- Ba3 Ga2 Pd2 (100) surface (space group Immm), 4.3 Å film: PET-MAD-S 1.6 (machine-learned potential) surface formation energy 0.66 J m⁻²
- YZrAs (space group I4/mmm), (100) surface, 8.1 Å film: HISS (remark: doubtful: it includes the strain energy of another functional's geometry) surface formation energy 1.47 J m⁻²
- IrCuZnGa (space group I-4m2), (100) surface, 7.6 Å film: vdW-DF-C09 (remark: doubtful: it includes the strain energy of another functional's geometry) surface formation energy 2.12 J m⁻²
- Mo1 Nb5 Ti2 (100) surface (space group I4/mmm), 4.6 Å film: DFT (r2SCAN) surface formation energy 2.16 J m⁻²
- Cs2 H6 Na1 Sc1 (110) surface (space group Fm-3m), 12.5 Å film: DFT (r2SCAN) surface formation energy 0.33 J m⁻²
- MgScAu2 (space group P63/mmc), (11-20) surface, 11.3 Å film: DFT (r2SCAN) surface formation energy 1.24 J m⁻²
- Cs1 I1 O6 Ti1 (11-20) surface (space group P312), 10.4 Å film: r²SCAN+D3(BJ) surface formation energy 0.69 J m⁻²
- Ag2 Ba1 Sb2 (110) surface (space group P4/nmm), 7.2 Å film: DFT (PBEsol) surface formation energy 0.65 J m⁻²